First-principles data

When La4Sc [R-3m] (under an applied pressure of 2 GPa) is calculated with r²SCAN, the unit-cell edge length a is 3.580 angstrom, the lattice constant c is 43.23 angstrom, the crystallographic density D_x is 6.237 g/cm³ and the average nearest-neighbor distance is 3.459 angstrom.

We ran HSE on ordered Ga0.5Al0.5P0.75Sb0.25 [R3m] and found that its unit-cell edge length a is 3.985 angstrom, its lattice constant c is 39.21 angstrom, its crystallographic density D_x is 3.770 g/cm³, its average nearest-neighbor distance is 2.398 angstrom, its d_min(Al–first shell) is 2.367 angstrom and its longest Al–neighbour distance in the first coordination sphere is 2.551 angstrom.